Li2TaO3 [C2/m], (010) surface, 8.8 Å film; DFT-r2SCAN; CBM depth below vacuum 2.57 eV
In2Ga4Te3Se3 [Cm], 2D sheet, 2 layers; DFT (LDA) (remark: doubtful); CBM depth below vacuum 4.38 eV
(0 0 1)-oriented NiSeS surface [P213], 5.7 Å film; DFT-PBEsol; CBM depth below vacuum 5.04 eV
Pb5Se2Te3 [Immm], (100) surface, 4.4 Å film; WC (remark: doubtful: the cells may differ in a second way, such as a distortion that only some of them made, so their differences needn't come from the stated change); CBM depth below vacuum 3.46 eV
(1 0 1)-oriented Ta2NbO6 surface [P42/mnm], 8.6 Å film; DFT (LDA); CBM depth below vacuum 4.99 eV
(1 1 0)-oriented NaTl2AlF6 surface [Fm-3m], 5.9 Å film; vdW-DF3-opt2; CBM depth below vacuum 2.94 eV
KHg2AlS4 [I222], (001) surface, 12.7 Å film; DFT-r2SCAN; CBM depth below vacuum 4.05 eV
(0 1 0)-oriented ordered GaP0.6As0.4 surface [Cm], 3.9 Å film; DFT-r2SCAN; CBM depth below vacuum 3.62 eV